DFT results

compound  space group  theory  magnetic moment per atom [Bohr magnetons per atom]
GaCaNaAs2  Cmc2_1, No. 36  DFT-HSE06  0.00
Cs2CrSnBr6  P4/mmm  r²SCAN+rVV10  0.00
SrN2  I4/mmm  DFT-r2SCAN  0.00
CoFeZr  Imma, No. 74  DFT-r2SCAN  0.93
SrAs  P-62m, No. 189  r²SCAN+rVV10  0.00
λ-Ta2O5  Pbam, No. 55  r²SCAN+rVV10  0.00
ZrICl  P3m1, No. 156  PBE+D3  0.00
IrZr12Sb3  P1, No. 1  DFT-r2SCAN  0.00
B4P4N4Se3  P3, No. 143  DFT-r2SCAN  0.00
ZnTl2Br4  P2_1, No. 4  DFT-r2SCAN  0.00
Li2SnGeO4  Cm  DFT-r2SCAN  0.00
Ni3MnN  Pm-3m, No. 221  DFT-r2SCAN  1.08